Calculated properties

Sn5S4Se6 in P3m1, Sb_{Sn} (site 4 of 5), 1/15 substitution by PET-OMat-S+D3(BJ) (machine-learned potential) → substitutional energy 0.9 eV
Ta2Nb4CN5 in Pmm2, W_{Ta} (next to 6 N), 1/8 substitution by PBEsol → substitutional energy 1.3 eV